First-principles data

Experiment gives C5HfTa4 (Fm-3m) a Young's modulus of 459 GPa (ceramic, hot-pressed, 6.6% porosity).
Task: estimate the PET-OMAD-S (machine-learned potential) result for monoclinic C5HfTa4 (space group C2/m, #12).
Answer: VRH shear modulus G 160.6 GPa and modulus of elasticity (Hill average) 406.9 GPa

Experiment gives CdSe (F-43m) a Young's modulus of 53 GPa (film, on GaSb (211)B substrate, nanoindentation). Experiment gives CdSe (P63mc) a shear modulus of 15.3 GPa.
Task: estimate the PBEsol result for cubic CdSe (space group F-43m, #216).
Answer: VRH shear modulus G 15.35 GPa, modulus of elasticity (Hill average) 41.94 GPa, C11 63.84 GPa, C12 46.40 GPa and C44 22.41 GPa

Q: What does PBEsol give for tetragonal NaTaO3 (space group P4/mbm)?
A: The VRH shear modulus G is 115.2 GPa, the modulus of elasticity (Hill average) is 273.1 GPa, the C11 is 232.8 GPa, the C12 is 73.03 GPa, the C13 is 64.59 GPa and the C33 is 492.9 GPa.

Q: What does GFN1-xTB (tight binding) give for trigonal ordered InP0.25As0.75 (space group P3m1, #156)?
A: The VRH shear modulus G is 16.73 GPa, the modulus of elasticity (Hill average) is 45.68 GPa, the C11 is 79.95 GPa, the C12 is 46.14 GPa, the C13 is 38.90 GPa and the C33 is 100.6 GPa.